Computed values

## Sc2Cu3Si (P6_3/mmc)
r²SCAN results
mean imaginary dielectric constant ε₂ due to interband transitions at wavelengths of 800 to 2500 nm: 43

## TmNiAl (P-62m)
r²SCAN results
mean imaginary dielectric constant ε₂ due to interband transitions at wavelengths of 800 to 2500 nm: 31

## Y6SiAs2S3 (C2/m)
r²SCAN results
mean imaginary dielectric constant ε₂ due to interband transitions at wavelengths of 800 to 2500 nm: 2.1

## Y4Pt3Si (Pmm2)
r²SCAN results
mean imaginary dielectric constant ε₂ due to interband transitions at wavelengths of 800 to 2500 nm: 30

## HfZr2Ir2PdAl3 (Amm2)
r²SCAN results
mean imaginary dielectric constant ε₂ due to interband transitions at wavelengths of 800 to 2500 nm: 27

## Ta4Cr3 (P6/mmm)
r²SCAN results
mean imaginary dielectric constant ε₂ due to interband transitions at wavelengths of 800 to 2500 nm: 48

## Ba2InGa7 (P-4m2)
r²SCAN results
mean imaginary dielectric constant ε₂ due to interband transitions at wavelengths of 800 to 2500 nm: 30

## NiPd3Sb8 (R-3)
r²SCAN results
mean imaginary dielectric constant ε₂ due to interband transitions at wavelengths of 800 to 2500 nm: 42

## Cu12Au3Ga (P4/mmm)
r²SCAN results
mean imaginary dielectric constant ε₂ due to interband transitions at wavelengths of 800 to 2500 nm: 22

## Ta2Be3Al (P6_3/mmc)
r²SCAN results
mean imaginary dielectric constant ε₂ due to interband transitions at wavelengths of 800 to 2500 nm: 38

## HfPt2Cu (P4/mmm)
r²SCAN results
mean imaginary dielectric constant ε₂ due to interband transitions at wavelengths of 800 to 2500 nm: 9.1

## PaPd6In (P4/mmm)
r²SCAN results
mean imaginary dielectric constant ε₂ due to interband transitions at wavelengths of 800 to 2500 nm: 28

## Ti3Zn2Al4 (C2/m)
r²SCAN results
mean imaginary dielectric constant ε₂ due to interband transitions at wavelengths of 800 to 2500 nm: 28

## YHf3 (P63/mmc)
r²SCAN results
mean imaginary dielectric constant ε₂ due to interband transitions at wavelengths of 800 to 2500 nm: 37

## La2Rh4AuSb3 (P-4m2)
r²SCAN results
mean imaginary dielectric constant ε₂ due to interband transitions at wavelengths of 800 to 2500 nm: 32

## LaMg2Au2Ge2 (R-3m)
r²SCAN results
mean imaginary dielectric constant ε₂ due to interband transitions at wavelengths of 800 to 2500 nm: 14

## ZrGe2 (Fddd)
r²SCAN results
mean imaginary dielectric constant ε₂ due to interband transitions at wavelengths of 800 to 2500 nm: 32

## Mg3Ga5 (Cmcm)
r²SCAN results
mean imaginary dielectric constant ε₂ due to interband transitions at wavelengths of 800 to 2500 nm: 36

## PdPt8Al2 (C2/m)
r²SCAN results
mean imaginary dielectric constant ε₂ due to interband transitions at wavelengths of 800 to 2500 nm: 71

## CaMg2Au4In (R-3m)
r²SCAN results
mean imaginary dielectric constant ε₂ due to interband transitions at wavelengths of 800 to 2500 nm: 46

## HfMoGe (Pnma)
r²SCAN results
mean imaginary dielectric constant ε₂ due to interband transitions at wavelengths of 800 to 2500 nm: 35

## TiPd12Sb3 (P4/mmm)
r²SCAN results
mean imaginary dielectric constant ε₂ due to interband transitions at wavelengths of 800 to 2500 nm: 39

## CaLaZn2Si2 (P-3m1)
r²SCAN results
mean imaginary dielectric constant ε₂ due to interband transitions at wavelengths of 800 to 2500 nm: 13

## Sc2ZrSe (Cmcm)
r²SCAN results
mean imaginary dielectric constant ε₂ due to interband transitions at wavelengths of 800 to 2500 nm: 22

## CuTa2Se6 (C2/m)
r2SCAN+rVV10 results
mean imaginary dielectric constant ε₂ due to interband transitions at wavelengths of 800 to 2500 nm: 10

## Na2Pd3Si (R-3m)
r²SCAN results
mean imaginary dielectric constant ε₂ due to interband transitions at wavelengths of 800 to 2500 nm: 16

## CuIn3Ga3Ge2 (P-62m)
r²SCAN results
mean imaginary dielectric constant ε₂ due to interband transitions at wavelengths of 800 to 2500 nm: 96

## La2AlSe (Cmcm)
r2SCAN+rVV10 results
mean imaginary dielectric constant ε₂ due to interband transitions at wavelengths of 800 to 2500 nm: 26

## NiIrSi2 (Pmm2)
r²SCAN results
mean imaginary dielectric constant ε₂ due to interband transitions at wavelengths of 800 to 2500 nm: 14

## PdRuO4 (Cmmm)
r²SCAN results
mean imaginary dielectric constant ε₂ due to interband transitions at wavelengths of 800 to 2500 nm: 11

## Ca3Au2Ge3 (Cmcm)
r²SCAN results
mean imaginary dielectric constant ε₂ due to interband transitions at wavelengths of 800 to 2500 nm: 17

## Zr3Zn2 (P4/mmm)
r²SCAN results
mean imaginary dielectric constant ε₂ due to interband transitions at wavelengths of 800 to 2500 nm: 37